Calculated properties

Formula; Space group; Case; Method; Remark; Result
hexagonal Y2IrAl3; P63/mmc; -; DFT-LDA; -; D(E) averaged from about 0.4 eV below to about 0.4 eV above EF 0.623 states/eV per atom
Mg2YSnN; P4/mmm; neutral Mg-on-Y antisite, 30-atom cell; r2SCAN+SOC; -; D(E) averaged from about 0.4 eV below to about 0.4 eV above EF 0.124 states/eV per atom
tetragonal Ni5SnGe; P4/mmm; As substituting for Ge (As_Ge), 1 of 4 replaced; r2SCAN meta-GGA; doubtful: the average over energy may be far from the value at the Fermi level itself, and can even change the other way; D(E) averaged from about 0.4 eV below to about 0.4 eV above EF 0.394 states/eV per atom
monoclinic FeCo7Pt8; C2/m; Ru substituting for Co (Ru_Co) (site 4 of 4), 1 of 21 replaced; r2SCAN meta-GGA; -; "D(E) averaged from about 0.4 eV below to about 0.4 eV above EF 0.712 states/eV per atom; spin polarization near EF -48.76 %; net spin magnetisation per cell 61.32 μB; maximum local spin moment 3.387 μB"
cubic HfTa; Pm-3m; -; HSE06 hybrid DFT; -; "D(E) averaged from about 0.4 eV below to about 0.4 eV above EF 1.435 states/eV per atom; mixing energy relative to Ta and Hf in the Im-3m structure 152.2 meV atom⁻¹"
Pt2PdNi3; C2; Ga substituting for Ni (site 3 of 3), 1 in 18; DFT (PBEsol); -; "D(E) averaged from about 0.4 eV below to about 0.4 eV above EF 1.420 states/eV per atom; spin polarization near EF -44.85 %; net spin magnetisation per cell 16.76 μB; maximum local spin moment 0.812 μB"
trigonal Sr3NbAl2O9; P-3m1; La substituting for Sr (La_Sr) (site 2 of 2), 16.7% La doping; BLYP; -; D(E) averaged from about 0.4 eV below to about 0.4 eV above EF 0.299 states/eV per atom
trigonal NbSn3S8; P3m1; I substituting for S (I_S) (site 3 of 8), 1 of 24 replaced; HSE06+D3(BJ); -; D(E) averaged from about 0.4 eV below to about 0.4 eV above EF 0.228 states/eV per atom
trigonal Co3PtPd2; P3m1; Zn substituting for Pd (Zn_Pd) (site 1 of 2), 25% Zn doping; SOGGA11; -; "D(E) averaged from about 0.4 eV below to about 0.4 eV above EF 1.175 states/eV per atom; spin polarization near EF -61.14 %; net spin magnetisation per cell 11.93 μB; maximum local spin moment 1.960 μB"
rhombohedral Sc4Ir2Pt; R-3m; neutral Sc vacancy (V_Sc) (13-fold site), supercell size: 28 atoms; HSE06 hybrid DFT; -; D(E) averaged from about 0.4 eV below to about 0.4 eV above EF 0.436 states/eV per atom
hexagonal Ti5Si3N; P63/mcm; neutral O interstitial (O_i), supercell size: 36 atoms; HSE06 hybrid DFT; -; D(E) averaged from about 0.4 eV below to about 0.4 eV above EF 0.335 states/eV per atom
TaSn2S4Se2; -; Te substituting for S (next to 3 Sn) in a sheet, 1 in 12; HSE06 hybrid DFT; -; D(E) averaged from about 0.4 eV below to about 0.4 eV above EF 0.174 states/eV per atom
beta1-Cu3Al; Fm-3m; Sb substituting for Al, 1 in 8; DFT (PBEsol); -; D(E) averaged from about 0.4 eV below to about 0.4 eV above EF 0.272 states/eV per atom
tetragonal La2Co3NiSi4; P-4m2; -; HSE03; -; "D(E) averaged from about 0.4 eV below to about 0.4 eV above EF 0.436 states/eV per atom; spin polarization near EF 9.01 %; maximum local spin moment 1.620 μB"
orthorhombic MgSc3Pt2; Pmc21; neutral Mg-on-Pt antisite (Mg_Pt) (next to 4 Mg and 5 Sc), supercell size: 24 atoms; MS-PBEl; -; D(E) averaged from about 0.4 eV below to about 0.4 eV above EF 0.763 states/eV per atom
Mg5GaSn; P4/mmm; Si substituting for Ga, 1 in 8; SG4; doubtful; D(E) averaged from about 0.4 eV below to about 0.4 eV above EF 0.285 states/eV per atom
orthorhombic PbO2; Pnma; Zr substituting for Pb (Zr_Pb), 1 of 8 replaced; WC; doubtful: the average over energy may be far from the value at the Fermi level itself, and can even change the other way; D(E) averaged from about 0.4 eV below to about 0.4 eV above EF 0.438 states/eV per atom
tetragonal HfFe2Al; P4/mmm; -; WC; -; "D(E) averaged from about 0.4 eV below to about 0.4 eV above EF 1.065 states/eV per atom; spin polarization near EF -37.97 %; maximum local spin moment 0.411 μB"
tetragonal SrPt2Zn4; P42/mnm; neutral Pt vacancy (V_Pt), supercell size: 28 atoms; DFT (PBEsol); -; D(E) averaged from about 0.4 eV below to about 0.4 eV above EF 0.316 states/eV per atom
CuPtNi2Al4; C2/m; -; r2SCAN meta-GGA; -; D(E) averaged from about 0.4 eV below to about 0.4 eV above EF 0.328 states/eV per atom
hexagonal Ti5Ge3O; P63/mcm; Zr substituting for Ti (Zr_Ti) (8-fold site), 1 of 20 replaced; r2SCAN meta-GGA; -; D(E) averaged from about 0.4 eV below to about 0.4 eV above EF 0.540 states/eV per atom
TaNbW4Mo2; P-4m2; neutral W vacancy (site 1 of 3), 32-atom cell; HSE06 hybrid DFT; -; D(E) averaged from about 0.4 eV below to about 0.4 eV above EF 0.477 states/eV per atom
orthorhombic Zr5Ti3N8; Cmm2; Mo substituting for Zr (Mo_Zr) (site 1 of 4), 1 of 10 replaced; r2SCAN meta-GGA; -; D(E) averaged from about 0.4 eV below to about 0.4 eV above EF 0.365 states/eV per atom
hexagonal Pd3Au3Ag; P63/m; -; r2SCAN+SOC; -; D(E) averaged from about 0.4 eV below to about 0.4 eV above EF 0.594 states/eV per atom